ZnMg3O4 [Cm, no. 8] by DFT-r2SCAN -> Fröhlich polaron binding energy E_p (hole) 329 meV, Fröhlich polaron binding energy E_p (electron) 101 meV
Na3GaS3 [P21/c] by DFT-r2SCAN -> Fröhlich polaron binding energy E_p (hole) 158 meV, Fröhlich polaron binding energy E_p (electron) 61 meV
MgZnSe2 [Pmc21] by DFT-r2SCAN -> Fröhlich polaron binding energy E_p (hole) 51 meV, Fröhlich polaron binding energy E_p (electron) 20 meV
TiMg6O8 [Fm-3m, no. 225] by DFT-r2SCAN -> Fröhlich polaron binding energy E_p (hole) 555 meV, Fröhlich polaron binding energy E_p (electron) 498 meV
Mg2Si2As3P [C2] by DFT-r2SCAN -> Fröhlich polaron binding energy E_p (hole) 12 meV, Fröhlich polaron binding energy E_p (electron) 12 meV
BaTe3 [P-42_1m, no. 113] by DFT-r2SCAN -> Fröhlich polaron binding energy E_p (hole) 19 meV, Fröhlich polaron binding energy E_p (electron) 14 meV
CdMgSe2 [P-4m2, no. 115] by DFT-r2SCAN -> Fröhlich polaron binding energy E_p (hole) 40 meV, Fröhlich polaron binding energy E_p (electron) 18 meV
Ca2CdAs2 [Cmc21] by DFT-r2SCAN -> Fröhlich polaron binding energy E_p (hole) 20 meV, Fröhlich polaron binding energy E_p (electron) 12 meV
wollastonite (CaSiO3) [P-1, no. 2] by DFT-r2SCAN -> Fröhlich polaron binding energy E_p (hole) 694 meV, Fröhlich polaron binding energy E_p (electron) 161 meV
orthorhombic ZnSiN2 by DFT-r2SCAN -> Fröhlich polaron binding energy E_p (hole) 161 meV, Fröhlich polaron binding energy E_p (electron) 69 meV
CdMgTe2 [R3m, no. 160] by DFT-r2SCAN -> Fröhlich polaron binding energy E_p (hole) 23 meV, Fröhlich polaron binding energy E_p (electron) 11 meV
MgCd3Te4 [P-43m] by DFT-r2SCAN -> Fröhlich polaron binding energy E_p (hole) 20 meV, Fröhlich polaron binding energy E_p (electron) 9 meV
GaAl7O12 [R-3] by DFT-r2SCAN -> Fröhlich polaron binding energy E_p (hole) 662 meV, Fröhlich polaron binding energy E_p (electron) 171 meV
Mo3WSe8 [P-6m2, no. 187] by DFT-r2SCAN -> Fröhlich polaron binding energy E_p (hole) 1 meV, Fröhlich polaron binding energy E_p (electron) 1 meV
half-Heusler LiCdAs [F-43m] by DFT-r2SCAN -> Fröhlich polaron binding energy E_p (hole) 13 meV, Fröhlich polaron binding energy E_p (electron) 4 meV
CaO2 [Pna2_1, no. 33] by DFT-r2SCAN (remark: The zero-point shift is larger than 1.5 eV, far beyond any that we have tested, so it's doubtful) -> Fröhlich polaron binding energy E_p (hole) 476 meV, Fröhlich polaron binding energy E_p (electron) 295 meV
CaSc2O4 [Pnma] by DFT-r2SCAN -> Fröhlich polaron binding energy E_p (hole) 305 meV, Fröhlich polaron binding energy E_p (electron) 203 meV
Ga2BaSe4 [Cccm, no. 66] by DFT-r2SCAN -> Fröhlich polaron binding energy E_p (hole) 44 meV, Fröhlich polaron binding energy E_p (electron) 25 meV
ferroelectric orthorhombic ZrO2 by DFT-r2SCAN -> Fröhlich polaron binding energy E_p (hole) 257 meV, Fröhlich polaron binding energy E_p (electron) 317 meV
double perovskite YBa2SbO6 by DFT-r2SCAN -> Fröhlich polaron binding energy E_p (hole) 256 meV, Fröhlich polaron binding energy E_p (electron) 123 meV
molybdenite (MoS2) [P6_3/mmc, no. 194] by DFT-r2SCAN -> Fröhlich polaron binding energy E_p (hole) 0.5 meV, Fröhlich polaron binding energy E_p (electron) 0.4 meV
AgYO2 [P6_3/mmc, no. 194] by DFT-r2SCAN -> Fröhlich polaron binding energy E_p (electron) 87 meV
ZnCd3Te4 [P-43m, no. 215] by DFT-r2SCAN -> Fröhlich polaron binding energy E_p (hole) 15 meV, Fröhlich polaron binding energy E_p (electron) 6 meV
Sr2ScSbO6 [P21/c] by DFT-r2SCAN -> Fröhlich polaron binding energy E_p (hole) 345 meV, Fröhlich polaron binding energy E_p (electron) 158 meV